Simulation summary

Task: estimate the r2SCAN meta-GGA result for an O atom (bonded to 2 In, 1 Ga and 1 Zn; 3.78 Å from the defect) at interstitial H (charge +1; as a hydroxyl; nearest metals Ga at 2.3 Å, Zn at 2.5 Å, In at 2.7 Å, Ga at 2.7 Å and Zn at 2.8 Å) in amorphous In-Ga-Zn oxide (In:Ga:Zn = 2:1:1) (remark: not checked against measurements; a learned potential made the glass; without the cell's charged background, about 0.2 eV higher per unit of positive charge; with the core hole its sign may differ).
Answer: initial-state ΔBE(O 1s) vs. the O mean in the defect-free film 0.30 eV and initial-state oxygen 1s core-electron binding energy minus that of the same atom without the defect 0.07 eV

Task: estimate the r2SCAN meta-GGA result for an O atom (bonded to 3 Ga; 3.20 Å from the defect) at an O vacancy (charge +2; the missing O was bonded to 1 In, 1 Ga and 1 Zn; nearest metals In at 2.6 Å, Zn at 2.9 Å and Zn at 3.4 Å) in amorphous InGaZnO₄ with a low mass density of 5.24 g cm⁻³ (remark: not checked against measurements; a learned potential made the glass; includes a lasting rearrangement of the glass; without the cell's charged background, about 0.2 eV higher per unit of positive charge; with the core hole its sign may differ).
Answer: initial-state ΔBE(O 1s) vs. the O mean in the defect-free film 0.48 eV and initial-state oxygen 1s core-electron binding energy minus that of the same atom without the defect 0.24 eV